PBEsol on rescaled r2SCAN geometries run on WC (P-6m2), free-standing 0.43 nm diameter [0001] nanowire, 4 atoms per repeat, as W2C2, in a competing spin state with moments of up to 0.9 μB that sum to 1.01 μB (remark: partly reconstructed from the ideal cut; a lower magnetic state may have been missed) finished: energy per 4-atom cell relative to the spin state with moments of up to 1.01 μB summing to 0.56 μB = 0.044 eV